DFT results

At the DFT-PBEsol level, CrNiF6 [R-3] (-1% biaxial strain in the (0001) plane) shows a largest spin moment on one atom of 1.772 μB, an energy relative to the unstrained cell of 0.392 meV/atom and a mean in-plane stress, positive in tension of -0.561 GPa.

According to DFT-r2SCAN, Li2NiBr5 [Cm] (+1.6% biaxial strain in the (010) plane) has a largest spin moment on one atom of 0.748 μB.